[rev-vdW-DF2] hexagonal B2N3Sc in P63/mmc, no. 194: average volume per atom = 11.3 Å^3/atom
[DFT (PBEsol)] tetragonal ordered W0.5Mo0.5O3 in P4mm, no. 99, +2% isotropic strain within the (001) plane: average volume per atom = 14.2 Å^3/atom